Computed values

With HSE06 ΔSCF on r²SCAN geometries, we obtain for the Li-vacancy pair (Li_Zn–V_O) in InGaZnO₄ (P2/m) (Ga and Zn ordered in rows, charge -1, on the O site with 1 Zn at 1.98 Å and 3 In at 2.15 to 2.17 Å, atom: O with 2 Ga at 1.86 to 2.10 Å, 1 Li at 1.92 Å and 1 Zn at 1.95 Å, 1.9 Å from the defect) (remark: such values missed their lab check) an O 1s XPS chemical shift vs. the equivalent site in the defect-free crystal of -0.71 eV and an O 1s binding energy minus its site-averaged value in the defect-free lattice of -0.65 eV.